First-principles data

| Crystal | System | Functional | Remark | Core-level Ni 2p3/2 binding-energy shift (relative to the substrate's own line) [eV] |
|---|---|---|---|---|
| bare, unpassivated NiSi(010) (space group No. 62, Pnma setting, b shortest) | surface Ni atom (bonded to 4 Si, and to Cl of the adsorbate; 0.1 Å above the adsorbate-free surface's top heavy atom) beside reacted BCl3 (split into BCl2 (on Ni and Si) and Cl (on Si)), 0.89 nm⁻² coverage | RPBE ΔSCF on r2SCAN+rVV10 geometries | its lab check passed, but had no case like this; the thin slab distorts; the surface is metastable, as it has a lower form; other products may be lower | -0.96 |